Simulation summary

The arsenic–aluminum complex (AsSi–AlSi) in alpha-quartz silicon dioxide (charge -1, spin 1/2, about C1 symmetry, nucleus: O with 2 Si at 1.62 Å, 4.19 Å from the atom with the most spin) was studied in r2SCAN on HSE06 geometries (remark: this charge is never the stable one), where its oxygen-17 quadrupole coupling constant (QCC) equals -4.70 MHz and its net spin within the atom's Voronoi cell equals 0.015 electrons.